Simulation summary

We ran LDA on wurtzite-type ZnO with strontium substituted on 4.17% of the cation sites (no applied stress, one quasirandom Zn$_{46}$Sr$_{2}$O$_{48}$ supercell, single-domain homogeneous reversal by way of the h-BN-type structure) (remark: the same calculation in r2SCAN+rVV10 missed its lab check; real films switch at far lower fields) and found that its intrinsic coercive field from the maximum slope of the switching path, forward is 20.3 MV/cm and its homogeneous-switching coercive field from the path's steepest slope, backward is 20.4 MV/cm.
When the gas-phase abstraction SnCl4 + SiH3 → SnCl3 + SiH3Cl is calculated with r²SCAN-D4//ωB97X-D3(BJ) (remark: the same calculation in ωB97M-V missed its lab check on activation energies), the doublet TS enthalpy relative to isolated reactants (T = 298 K) is -4.6 kJ/mol.
We ran optB88-vdW//r²SCAN+rVV10 on the reaction N-H* + PH2(tBu) → N-PH2* + isobutane (PH2(tBu) = (tert-butyl)phosphine) on amorphous Si$_{2}$N$_{2}$O with surface coverages of 1.7 nm⁻² for NH$_{2}$, 3.4 nm⁻² for OH and 3.4 nm⁻² for NH (supercell area of 1.18 nm²) (remark: not checked against measurements; its edge-sharing tetrahedra may be unusually reactive; one patch of a glass that a learned potential made; the slab has a lower form) and found that its ΔE$_{r}$ for forming the adsorbed products from the non-interacting reactants is -0.51 eV, its reaction energy to the fully separated products, referenced to the separated reactants is -0.18 eV, its overall reaction energy, separated reactants to separated products (annealed surface) is -0.31 eV and its product desorption energy is 0.33 eV.
We ran ωB97M-V/C-PCM//B3LYP-D4 on the breaking of the Si-Ge bond in a cluster model of SiGe, SiH(SiH$_{3}$)$_{2}$-GeH$_{3}$, on reaction with F⁻ in the aqueous phase (3 added explicit waters, c(etchant) = 1 mol/L, along the associative path) (remark: this method missed its lab check; ωB97M-V's barriers for Ge and SiGe are far above those from measured etch rates) and found that its free energy of activation ΔG$_{act}$ (25 °C, max. rise from reactants or any prior minimum) is 87.0 kJ/mol and its base-10 logarithm of the per-bond Eyring rate in s⁻¹ at 25 °C and an etchant concentration of 1 mol L⁻¹ is -2.4.
When the reaction Si-N + HBr → Si-Br + H-N of one molecule with one Si-N bond in hydrogenated amorphous silicon nitride (a-SiN:H, 20 at.% H, Si$_{44}$N$_{62}$H$_{26}$ supercell) (in the product state for one representative 1.74 Å Si–N bond, attacked Si initially coordinated by 4 N, leaving N by 3 Si at 116° and 126° to that bond) is calculated with r²SCAN+rVV10 (remark: the glass is a bond-switching model; the molecule splits at another bond first), the q$_{Bader}$(attacked Si) is 3.03 e, the QTAIM charge of the leaving N atom is -2.00 e, the partial charge (Bader) on the molecule's Br is -0.69 e and the net Bader charge on the transferring H is 0.44 e.
We ran r²SCAN on r²SCAN+rVV10 geometries on a Si atom (in C3H7O2Si; bonded to O and 2 C, and to O of the surface) of the adsorbed product of the step O-SiMe2(NMe2)* + HCOOH → O-SiMe2(O2CH)* + HNMe2 (earlier: SiMe2(NMe2)2 binds at O-H and loses NMe2 as HNMe2) on α-cristobalite SiO$_{2}$ (101) with silanol number α$_{OH}$ = 4.9 nm⁻² (single silanols) (surface coverage 0.61 nm⁻²) (remark: the product may have lower forms) and found that its Si Bader charge (ground state) is 3.00 e, its net Bader charge of the core-ionized silicon atom, core-hole charge included is 2.55 e and its increase in the adsorbate's Bader electron population with the core hole (an overestimate of the charge transfer) is 0.20.
When the reaction O-H* + Ru(EtCp)2 → O-Ru(EtCp)* + EtCpH (Ru(EtCp)2 = bis(ethylcyclopentadienyl)ruthenium) at a full inhibitor layer of bis(dimethylamino)dimethylsilane (bound by SiMe2(NMe2)2 + H* → SiC4H12N* + C2H7N; 3.1 per nm²) on a-Ta$_{2}$O$_{5}$ with an OH site density of 4.7 sites/nm² (at a gas pressure of 10 Pa, in a 1.27 nm² simulation cell) is calculated with transition-state theory on optB88-vdW//r²SCAN+rVV10 (remark: not checked against measurements; from a constrained structure, not a true saddle; one patch of a glass that a learned potential made; the final products' energy is unknown; the slab has a lower form; with estimated vibrations), the log10 of the net rate per site in s⁻¹ at 150 °C, for this reaction in the absence of competing ones is -69.6, the log10 of the net rate per site in s⁻¹ at 250 °C, for this reaction in the absence of competing ones is -56.7 and the log10 of the net rate per site in s⁻¹ at 350 °C, for this reaction in the absence of competing ones is -48.0.
We ran r²SCAN on a Ga atom (bonded to 4 O; 3.61 Å from the defect) at an O vacancy holding two H (charge +2; as one H on metal and a hydroxyl; the missing O was bonded to 2 In and 2 Zn; nearest metals Zn at 1.7 Å, Zn at 1.9 Å, In at 2.9 Å, In at 3.4 Å and Ga at 3.5 Å) in non-crystalline InGaZnO$_{4}$ formed by cooling at 270 kelvin per picosecond (remark: such values missed their lab check; a learned potential made the glass; includes a lasting rearrangement of the glass) and found that its ⁷¹Ga quadrupole coupling C_Q (eQV_zz/h) is -10.9 MHz and its asymmetry parameter η of the electric field gradient tensor is 0.33.
We ran DD-PBE0 on r²SCAN geometries on interstitial Mo in amorphous Zr$_{2}$Al$_{2}$O$_{7}$ (most stable site in each amorphous cell, cell-averaged) (remark: not checked against measurements; a learned potential made the glass; an electronic state is unsure) and found that its (2+/0) level relative to the valence band maximum is 4.51 eV.
We ran rev-vdW-DF2 on cyclo[CH(O)CHCHCHCHCH]* + O* → cyclo[CCH(O)CHCHCHCH]* + OH* on Mo(111) (remark: this method missed its lab check) and found that its E$_{a}$ relative to separately adsorbed reactants is 1.49 eV.
When a surface O atom (bonded to H and 3 Al; 0.1 Å below the adsorbate-free surface's top heavy atom) beside reacted HCl (split into Cl (on Al) and H (on O)) on clean α-Al$_{2}$O$_{3}$(0001) surface (surface coverage 0.73 nm⁻²) is calculated with r²SCAN ΔSCF on r²SCAN+rVV10 geometries (remark: its lab check passed, but had no case like this; other products may be lower), the O 1s BE (vs. E$_{vac}$ of the adsorbate-free surface, one-point calibration to experiment) is 537.96 eV, the O 1s CLS relative to the substrate component is 2.63 eV, the ΔBE_initial(O 1s) vs. substrate peak is 1.84 eV and the final-state component of the O 1s CLS (referenced to the substrate line) is 0.79 eV.
When an unsupported (010) nanosheet comprising 6 cationic layers of orthorhombic Pca21-Hf$_{0.5}$Zr$_{0.5}$O$_{2}$ (polar c axis, alternating Hf/Zr planes, 2 × (O → NH) per 27 Å² surface cell on each side) is calculated with r²SCAN+rVV10 (remark: not checked against measurements), the mean Bader charge of the cations in cation layer 1, counted inward from the surface and averaged over the two faces is 2.50 e, the mean Bader charge of the cations in cation layer 2, counted inward from the surface and averaged over the two faces is 2.62 e and the mean Bader charge of the cations in cation layer 3, counted inward from the surface and averaged over the two faces is 2.67 e.
When the O–F complex (O$_{i}$–F$_{i}$) in Si-I (defect charge -1, Cs point symmetry) is calculated with r²SCAN, the average O–Si bond length (2 bonds of the defect O, 64-site supercell, single k-point) is 1.645 Å, the F-Si bond distance at the defect in the 64-site cell with one k-point is 1.845 Å and the total spin moment m$_{spin}$ is 0 μ_B.
When the initial uptake of bis(ethylcyclopentadienyl)ruthenium after the inhibitor butylphosphonic acid (100 Pa; a full layer wherever it stays) on TiN(111), with a full layer of O in the places of the next N, and H on one O in three versus methylated amorphous SiO2 (a model of SiOCH), with 2.8 Si-CH3 and 1.4 OH per nm² (P$_{prec}$ = 10 Pa) is calculated with transition-state theory on optB88-vdW//r²SCAN+rVV10 (no better than guessing on published processes) (remark: r2SCAN+rVV10 missed its lab check on sticking probabilities; first steps on ideal surfaces, not a film's selectivity; one patch of a glass that a learned potential made; the slab may have a lower form; this approach missed its lab check on selectivity; uptake on oxidised TiN is rough), the orders of magnitude in uptake-rate ratio, oxidized TiN over SiOCH, at 250 °C is 1.4 and the orders of magnitude in uptake-rate ratio, oxidized TiN over SiOCH, at 350 °C is 1.2.
When wurtzite Al0.67Sc0.33N with B on 8.33% of the cation sites ((0001) film at -3% biaxial strain, one quasi-random Al28Sc16B4N48 cell) is calculated with GGA-PBEsol (remark: not checked against measurements), the open-circuit longitudinal sound velocity along the c axis is 8.44 km/s.
When dissociative ionization of gaseous SiCl$_{2}$Br$_{2}$ into SiClBr$_{2}$ + Cl⁺ + 2 e⁻ by electron impact is calculated with ωB97M-V//ωB97X-D3(BJ) (remark: not checked against measurements), the 0 K thermochemical threshold energy is 17.61 eV.
When C-site Fe in 4H-SiC (4H phase, k site of the C sublattice, charge state 0, Fe relaxed off-center as in a vacancy–interstitial complex, averaged over crystal directions) is calculated with r²SCAN + T-matrix and Boltzmann transport (remark: this method missed its lab check; rough, as it's largely extrapolated to long waves), the 300 K lattice thermal conductivity at a defect density of 1E21 cm-3 is 60.2 W m-1 K-1.
When a Ga atom (neighbours O at 1.82, 1.83 and 1.86 Å; nearest metal Ga at 3.03 Å; 1.84 Å from the defect) with the most spin in its sphere at an O vacancy (charge +1; the missing O was bonded to 1 In and 2 Ga; nearest metals Ga at 1.8 Å, In at 1.9 Å, Ga at 2.8 Å, Ga at 3.2 Å and Ga at 3.6 Å) in amorphous In-Ga-Zn oxide (In:Ga:Zn = 2:3:1) is calculated with LAK on r²SCAN geometries (remark: a learned potential made the glass; this form is never the stable one in HSE06), the s-projected atomic spin population (PAW sphere) is 0.058 electrons, the p-orbital spin population in the atom's PAW sphere is 0.081 electrons and the d spin density integrated over the atom's PAW sphere is 0.008 electrons.
When aqueous In-P scission with HF as the etching species (InCl$_{2}$(H$_{2}$O)-PH$_{2}$ cluster for InP) (with 3 more explicit water molecules and 1 mol dm⁻³ etchant, entering group attaches to the metal first, not the most favourable route found) is calculated with ωB97M-V/C-PCM//B3LYP-D4 (remark: this method missed its lab check; rough, as a constrained structure stands in for a saddle; the metal has fewer neighbors than in many solids, so may react far more easily than its film; the metal may hold too few waters; ωB97M-V's barriers on metals are below measured ones), the free energy of activation ΔG$_{act}$ (25 °C, max. rise from reactants or any prior minimum) is 70.5 kJ/mol.
When the reaction In(NMe2)2* + F* → In vacancy + InF(NMe2)2(g) at a top In atom (originally bonded to 6 F) on InF3(01-12) (1.17 nm² cell) is calculated with RPBE//r²SCAN+rVV10 (remark: not checked against measurements), the energy change on desorption of the etch product is 2.07 eV.
We ran rev-vdW-DF2 on CH$_{2}$CH on Si-terminated h-MoSi$_{2}$(10-11) and found that its minimum bond length from adsorbed-species carbon to surface silicon is 1.87 Å, its minimum bond length from adsorbed-species carbon to surface molybdenum is 2.34 Å, its longest intra-adsorbate C-H bond length is 1.10 Å and its d(C–C) in the adsorbate is 1.40 Å.
When an unsupported 8-cation-layer ZrO$_{2}$ (100) slab cleaved from the tetragonal P42/nmc phase (indexing cell 3.6 Å × 3.6 Å × 5.2 Å, H$_{2}$O uptake of 2 per 37 Å² per side) is calculated with r²SCAN+rVV10 (remark: the same calculation in HSE06 missed its lab check; sensitive to the arrangement of H; the k-mesh can miss a band edge), the mean bulk-based ionization potential (IP) of the top and bottom surfaces is 5.62 eV.
When CHCHCHCHC* decomposition to CHCHCHC* and CH* over the Si-terminated (210) facet of TiSi (lattice parameters ordered b < c < a) is calculated with harmonic transition-state theory on rev-vdW-DF2 (remark: this method missed its lab check on barriers; the barrier may be too low, as DFT didn't follow the whole path), the log10 k$_{f}$(200 °C) in s⁻¹ is 1.0, the log10 k$_{f}$(300 °C) in s⁻¹ is 3.2, the log10 k$_{f}$(400 °C) in s⁻¹ is 4.7 and the log10 of the reverse rate coefficient in s⁻¹ per surface site at 300 °C, for unit coverages of the reacting species is 2.4.
When polar orthorhombic (Pca21) HfO2 with Al on 6.25% of the cation sites and compensating vacancies on 1.56% of the O sites ((001) film at +1% biaxial strain, one quasi-random Hf30Al2O63 cell) is calculated with GGA-PBEsol (remark: not checked against measurements), the unit-cell dimension a is 5.271 Å, the b is 5.048 Å and the c lattice parameter is 5.003 Å.